{"compound": "SrVAsO6", "space_group": "P312, #149", "method": "DFT (PBEsol)", "remark": "doubtful", "hole effective mass (harmonic mean over directions) [m0]": 5.633}
{"compound": "calcium bismuth titanium oxide (CaBi2TiO6)", "space_group": "R3, #146", "system": "P = 16 GPa", "method": "r2SCAN meta-GGA", "remark": "doubtful", "hole effective mass (harmonic mean over directions) [m0]": 0.966}
{"compound": "hafnium zirconium oxide (HfZrO4)", "space_group": "Pmmn, #59", "method": "r2SCAN meta-GGA", "remark": "doubtful", "hole effective mass (harmonic mean over directions) [m0]": 1.582}
{"compound": "PdSe5SF2", "space_group": "P1, #1", "method": "rev-vdW-DF2", "remark": "doubtful", "hole effective mass (harmonic mean over directions) [m0]": 0.761}